According to r2SCAN with half a core hole, an O atom (neighbours Ga at 1.93 Å (which has 3 O), Zn at 2.06 Å (5 O), In at 2.11 Å (6 O), In at 2.30 Å (6 O); 3.07 Å from the defect) at an O vacancy (charge 0; the missing O was bonded to 1 In, 1 Ga and 1 Zn; nearest metals Ga at 1.7 Å, Zn at 1.9 Å, In at 2.4 Å, Zn at 3.0 Å and Zn at 3.5 Å) in amorphous In-Ga-Zn oxide (In:Ga:Zn = 4:2:3) (remark: such values missed their lab check; a learned potential made the glass) has an O K-edge NEXAFS onset shift referenced to the same atom without the defect of -0.36 eV and a shift in the center of gravity of the O K-edge absorption relative to the same atom without the defect of -0.07 eV.